crystal  method  remark  result
cubic KH (100)/cubic BaSnO3 (100) interface, coincidence cell 3  r²SCAN+rVV10  -  work of separation 1.99 J/m²; shortest distance across 1.87 Å; interface dipole -2.50 eV
orthorhombic ScSi (111)/cubic CaF2 (110) interface, coincidence cell 4  r²SCAN+rVV10  this method failed a lab check: work of separation  work of separation 0.665 J/m²